Computed values

* Si0.5Ge0.5(100), with OH on each dimer's Si and H on its Ge, on alternate sides of the row, bis(ethylcyclopentadienyl)ruthenium adsorbed on a full inhibitor layer of (dimethylamino)trimethylsilane (bound by SiMe3(NMe2) + H* → SiC3H9* + C2H7N; 3.3 per nm²), 1.22 nm² cell, gas at 10 Pa: transition-state theory on HSE06-D3(BJ)//r²SCAN+rVV10 (remark: not checked against measurements; one random arrangement of the alloy; with estimated vibrations) common logarithm of the fraction of sites occupied by the intact molecule at equilibrium at 250 °C, disregarding reactions -9.6
* Si(100)-(2×1), with one H on each dimer atom, carrying the product of RuO4 → RuO3* + O* (with further changes of bonds, opening one of the surface's Si-Si bonds, with one of its O inserted into a bond of the surface), H2 adsorbed, 1.18 nm² cell: rev-vdW-DF2//r²SCAN+rVV10 (remark: not checked against measurements; the precursor's own reaction is doubtful; the reference surface relaxed to a lower form) molecular adsorption energy, E(surface + molecule) − E(surface) − E(molecule) -0.07 eV
* distorted bare cubic TaN(100) surface, reaction [C2H3O2]* + MoO2Cl2 → Cl* + [C2H3O2]MoO2Cl* at a full inhibitor layer of acetic acid (bound by AcOH → C2H3O2* + ½ H2; 5.2 per nm²), A = 1.54 nm² per cell: r²SCAN+rVV10 (remark: an unconfirmed saddle; the ideal slab's distortion is peculiar to this cell) interatomic distance between the reacting molybdenum and oxygen atoms at the transition state 2.62 angstrom, interatomic distance between the reacting chlorine and tantalum atoms at the transition state 2.66 angstrom, interatomic distance between the reacting molybdenum and chlorine atoms at the transition state 2.36 angstrom, interatomic distance between the reacting oxygen and tantalum atoms at the transition state 2.38 angstrom
* clean CoSi$_{2}$(111) surface with Si-Co-Si trilayer termination, reaction RuO4 → RuO3* + O* (with further changes of bonds), surface cell area 1.10 nm², p = 10 Pa: transition-state theory on r²SCAN+rVV10 (remark: this method missed its lab check on sticking probabilities; a higher saddle may lie on the way; a structure isn't fully relaxed; other bonds change too) log10 k$_{r}$ (reverse reaction, k$_{r}$ in s⁻¹) at 250 °C 2.0, log10 of the fraction of impinging molecules that react at 250 °C 0.0
* amorphous HfO$_{2}$ with 6.7 OH/nm², reaction C5H9O2* + H2O → tBuCOOH + OH* at a full inhibitor layer of pivalic acid (bound by tBuCOOH + OH* → C5H9O2* + H2O; 3.3 per nm²), A = 1.19 nm² per cell: r²SCAN+rVV10 (remark: one patch of a glass that a learned potential made) O-Hf interatomic distance at the TS geometry (shorter of two bonds broken in the reaction) 2.17 angstrom, longer of the two scissile O–Hf bond lengths in the TS geometry 3.57 angstrom, lower bound on the imaginary frequency of the transition state 614 1/cm, ZPE correction to E$_{TS}$ (reference: separated reactants) -0.02 eV
* Ge(100)-(2×1), with one H on each dimer atom versus amorphous Si3N4 with 4.3 NH2 and 4.3 NH per nm², initial uptake of MoF6 with no inhibitor, 10 Pa precursor partial pressure: transition-state theory on r²SCAN+rVV10 (no better than guessing on published processes) (remark: this method missed its lab check on sticking probabilities; first steps on ideal surfaces, not a film's selectivity; one patch of a glass that a learned potential made; the limits are for a further step that takes 1 s or no time; the slab has a lower form; this approach missed its lab check on selectivity; uptake on H-terminated Ge may be too low) decadic logarithm of the rate of uptake on H-terminated Ge normalised to that on Si$_{3}$N$_{4}$ (lower bound, 250 °C) -12.0, decadic logarithm of the rate of uptake on H-terminated Ge normalised to that on Si$_{3}$N$_{4}$ (lower bound, 400 °C) -9.2, decadic logarithm of the rate of uptake on H-terminated Ge normalised to that on Si$_{3}$N$_{4}$ (lower bound, 550 °C) -7.2, upper bound of log₁₀ of the uptake rate on hydrogen-terminated germanium relative to Si$_{3}$N$_{4}$ at 250 °C -7.5, upper bound of log₁₀ of the uptake rate on hydrogen-terminated germanium relative to Si$_{3}$N$_{4}$ at 400 °C -5.7, upper bound of log₁₀ of the uptake rate on hydrogen-terminated germanium relative to Si$_{3}$N$_{4}$ at 550 °C -4.4
* clean copper (110) surface, MoO2Cl2 adsorbed, A = 1.08 nm² per cell: r²SCAN+rVV10 (remark: a structure isn't fully relaxed) molecular adsorption energy, E(surface + molecule) − E(surface) − E(molecule) -2.91 eV
* bare Pt(111), reaction Ru(tmm)(CO)3 → C7H5O3Ru* + H* (by C-H scission; Ru(tmm)(CO)3 = tricarbonyl(trimethylenemethane)ruthenium) at a full inhibitor layer of acetic acid (bound by AcOH → C2H3O2* + ½ H2; 7.2 per nm²), 1.67 nm² cell, gas at 10 Pa: transition-state theory on rev-vdW-DF2//r²SCAN+rVV10 (remark: not checked against measurements; a structure isn't fully relaxed; an inhibitor lifts off the surface, over an unknown barrier; from a constrained structure, not a true saddle; includes a rearrangement of the surface; other bonds change too; the inhibitors move aside, over an unknown barrier; with estimated vibrations) log10 of the rate constant from the adsorbed state in s⁻¹ at 250 °C -24.6
* wurtzite ZnO(0001) surface hydroxylated with 5.6 OH/nm² at bridging sites, reaction Ru(tmm)(CO)3 → RuC7H6O3* (in which the surface's O-H bond parts; Ru(tmm)(CO)3 = tricarbonyl(trimethylenemethane)ruthenium) at a full inhibitor layer of (dimethylamino)trimethylsilane (bound by SiMe3(NMe2) + H* → SiC3H9* + C2H7N; 2.8 per nm²), less one molecule per cell,, surface cell area 1.44 nm², p = 10 Pa: transition-state theory on HSE06-D3(BJ)//r²SCAN+rVV10 (remark: not checked against measurements; other bonds change too; the polar slab has an unscreened field; the product can fall back, so it assumes a further step that takes 1 s; with estimated vibrations) log10 of the site-normalised net rate (s⁻¹) at 150 °C, parallel reactions not considered -1.8, log10 of the site-normalised net rate (s⁻¹) at 250 °C, parallel reactions not considered -4.3, log10 of the site-normalised net rate (s⁻¹) at 350 °C, parallel reactions not considered -6.1
* amorphous MoO$_{3}$ with 4.1 OH/nm² (model of the native oxide on Mo), reaction O-H* + Mo(PhEt)2 → O-Mo(PhEt)(PhEt·H)* (Mo(PhEt)2 = bis(ethylbenzene)molybdenum), surface cell area 1.46 nm², p = 10 Pa: transition-state theory on r²SCAN+rVV10 (remark: this method missed its lab check on sticking probabilities; a higher saddle may lie on the way; a lower path may exist; one patch of a glass that a learned potential made; other bonds change too; with estimated vibrations) log10 of the forward prefactor in s⁻¹ at 250 °C, with the adsorbed state as the initial state 12.6, log10 of the rate constant from the adsorbed state in s⁻¹ at 250 °C -3.1
* hydroxylated monoclinic ZrO2(-111), with 4.5 bridging OH per nm², carrying the product of O-H* + MoCp2H2 → O-MoH2(C5H5)* + CpH, reaction MoH2(C5H5)* + H2 → MoH3(C5H5)* + H* (with that H on an atom that held the fragment), A = 1.33 nm² per cell: rev-vdW-DF2//r²SCAN+rVV10 (remark: not checked against measurements) final-state energy with products adsorbed, relative to reactants at infinite separation -0.43 eV
* methylated amorphous SiO2 (a model of SiOCH), with 2.8 Si-CH3 and 1.4 OH per nm², carrying the product of O-H* + Ru(dmpd)2 → O-Ru(dmpd)* + Hdmpd, reaction Ru(dmpd)* + H2 → RuH* + Hdmpd, 1.45 nm² cell, gas at 10 Pa: transition-state theory on optB88-vdW//r²SCAN+rVV10 (remark: not checked against measurements; one patch of a glass that a learned potential made; the precursor's own reaction is doubtful; the slab may have a lower form) Arrhenius activation energy for desorption of the gaseous product at 250 °C 3.55 eV, log10 of the first-order rate constant for desorption of the gaseous product in s⁻¹ at 250 °C -13.3
* bare Ru(0001), reaction Ta(NtBu)(NMe2)3 → C10H26N4Ta* + H* (by C-H scission; Ta(NtBu)(NMe2)3 = (tert-butylimido)tris(dimethylamido)tantalum) at a full inhibitor layer of butanethiol (bound by BuSH → C4H9S* + ½ H2; 5.7 per nm²), less one molecule per cell,, 1.57 nm² cell: rev-vdW-DF2//r²SCAN+rVV10 (remark: not checked against measurements) final-state energy with products adsorbed, relative to reactants at infinite separation 1.53 eV
* amorphous Si3N4 with 4.3 F and 4.3 NH per nm², reaction F* + Hf(NEtMe)4 → NEtMe* + HfF(NEtMe)3 (Hf(NEtMe)4 = tetrakis(ethylmethylamido)hafnium), 1.16 nm² cell, gas at 10 Pa: transition-state theory on ωB97M-V//r²SCAN+rVV10 (remark: r2SCAN+rVV10 missed its lab check on sticking probabilities; crowded by its periodic images; its edge-sharing tetrahedra may be unusually reactive; one patch of a glass that a learned potential made; the slab has a lower form; with estimated vibrations) log10 of the site-normalised net rate (s⁻¹) at 150 °C, parallel reactions not considered -0.4, log10 of the site-normalised net rate (s⁻¹) at 250 °C, parallel reactions not considered -1.3, log10 of the site-normalised net rate (s⁻¹) at 350 °C, parallel reactions not considered -1.9, log10 of the site-normalised net rate (s⁻¹) at 450 °C, parallel reactions not considered -2.3
* W(110) surface covered by half a monolayer of oxygen on triply coordinated sites in a (2×1) pattern, MoCl5 adsorbed on a full inhibitor layer of butanethiol (bound by BuSH → C4H9S* + ½ H2; 5.3 per nm²), less one molecule per cell,, A = 1.70 nm² per cell: r²SCAN+rVV10 (remark: the adsorbed precursor is ionized, so this holds only at about one per cell; the reference layer relaxed to a lower form) minimum Cl(molecule)–H(inhibitor) distance 2.62 angstrom, vertical distance of the precursor's Mo above the undisturbed layer's highest heavy atom -0.2 angstrom, net Bader charge on the adsorbed molecule -0.82 e
* pristine (100) surface of TiN, reaction C5H13O2Si* + H2O → C5H14O3Si + H* at a full inhibitor layer of trimethoxy(propyl)silane (bound by Si(nPr)(OMe)3 → SiC5H13O2* + CH3O*; 1.7 per nm²), A = 1.78 nm² per cell: r²SCAN+rVV10 (remark: this method missed its lab check on layers' densities and losses; other bonds change too) barrier height measured from the adsorbed state 1.57 eV, ΔE$_{TS}$ (vs. separated reactants) 0.89 eV, reaction energy from the separated reactants to the separated products 1.34 eV
* bare TiSi$_{2}$(001) in the C54 phase, H2 adsorbed on a full inhibitor layer of butanethiol (bound by BuSH → C4H9S* + H*; 5.1 per nm²), A = 1.57 nm² per cell: RPBE//r²SCAN+rVV10 (remark: r2SCAN+rVV10 missed its lab check on layers' densities and losses; the slab has a lower form) molecular adsorption energy, E(surface + molecule) − E(surface) − E(molecule) 0.01 eV
* amorphous Al$_{2}$O$_{3}$ with 7.2 OH/nm², reaction O-H* + MoO2Cl2 → O-MoO2Cl* + HCl at a full inhibitor layer of (dimethylamino)dimethyl(3,3,3-trifluoropropyl)silane (bound by SiMe2(C2H4CF3)(NMe2) + H* → SiC5H10F3* + C2H7N; 1.8 per nm²), A = 1.11 nm² per cell: rev-vdW-DF2//r²SCAN+rVV10 (remark: not checked against measurements; from a constrained structure, not a true saddle; one patch of a glass that a learned potential made; the slab has a lower form) ΔE$_{TS}$ (vs. separated reactants) 0.60 eV, barrier height measured from the adsorbed state 0.97 eV
* wurtzite CoO(0001) with 5.7 bridging OH per nm² (a model of cobalt's native oxide), reaction C4H12NOSi* + H* → C4H13NOSi at a full inhibitor layer of bis(dimethylamino)dimethylsilane (bound by SiMe2(NMe2)2 + H* → SiC4H12N* + C2H7N; 2.8 per nm²), 1.40 nm² cell: r²SCAN+rVV10 (remark: the saddle may be that of another motion) q$_{Bader}$ of the reacting H atom at the transition state 0.57 e
* bare Co(0001), reaction CoCp(CO)2 → Co(CO)2* + C5H5* (CoCp(CO)2 = dicarbonyl(cyclopentadienyl)cobalt) at a full inhibitor layer of acetylacetone (enol) (bound by Hacac → C5H7O2* + ½ H2; 2.7 per nm²), less one molecule per cell,, 1.47 nm² cell, gas at 10 Pa: transition-state theory on r²SCAN+rVV10 (remark: not checked against measurements; from a constrained structure, not a true saddle; other bonds change too; the product can fall back, so it assumes a further step that takes 1 s; with estimated vibrations) log10 of the site-normalised net rate (s⁻¹) at 150 °C, parallel reactions not considered -7.8, log10 of the site-normalised net rate (s⁻¹) at 250 °C, parallel reactions not considered -6.2, log10 of the site-normalised net rate (s⁻¹) at 350 °C, parallel reactions not considered -5.2
* hydroxylated rutile SnO$_{2}$(110) (4.7 terminal and 4.7 bridging OH per nm²), tricarbonyl(trimethylenemethane)ruthenium adsorbed on a full inhibitor layer of (dimethylamino)trimethylsilane (bound by SiMe3(NMe2) + H* → SiC3H9* + C2H7N; 2.3 per nm²), A = 1.29 nm² per cell: rev-vdW-DF2//r²SCAN+rVV10 (remark: not checked against measurements; sensitive to the slab's thickness) molecular adsorption energy, E(surface + molecule) − E(surface) − E(molecule) -0.34 eV
* OH-terminated a-WO$_{3}$ (4.1 OH/nm²) as a model for tungsten native oxide, reaction O-[C5H13O2Si]* + HfCl4 → O-HfCl3* + [C5H13O2Si]Cl at a full inhibitor layer of trimethoxy(propyl)silane (bound by Si(nPr)(OMe)3 + H* → SiC5H13O2* + CH4O; 2.0 per nm²), surface cell area 1.46 nm², p = 10 Pa: transition-state theory on rev-vdW-DF2//r²SCAN+rVV10 (remark: not checked against measurements; from a constrained structure, not a true saddle; one patch of a glass that a learned potential made; with estimated vibrations) log10 of the rate constant from the adsorbed state in s⁻¹ at 250 °C -10.4
* clean molybdenum (110) surface, reaction Mo(cht)(CO)3 → Mo(cht)(CO)2* + CO* (Mo(cht)(CO)3 = tricarbonyl(cycloheptatriene)molybdenum) at a full inhibitor layer of acetic acid (bound by AcOH → C2H3O* + O* + ½ H2; 3.9 per nm²), less one molecule per cell,, A = 1.54 nm² per cell: r²SCAN+rVV10 shorter of the two Mo-C distances involved in the reaction at the transition state 2.12 angstrom, transition-state Mo-C distance of the reacting pairs, longer of the two 2.70 angstrom, r‡(Mo–Mo) of the reacting pair 2.79 angstrom
* AlN(0001), with NH2 on three in four of the top Al atoms and NH3 on the rest, carrying the product of N-H* + MoO2Br2 → N-MoO2Br* + HBr, reaction MoO2Br* + H2 → MoHOBr(OH)*, 1.00 nm² cell, gas at 10 Pa: transition-state theory on r²SCAN+rVV10 (remark: not checked against measurements; the adsorbed and transition states count from slightly different forms of the surface; the polar slab has an unscreened field; the precursor's own reaction is doubtful; the reference surface relaxed to a lower form; with estimated vibrations) log10 of the forward prefactor in s⁻¹ at 250 °C, with the adsorbed state as the initial state 11.6, log10 of the rate constant from the adsorbed state in s⁻¹ at 250 °C -2.8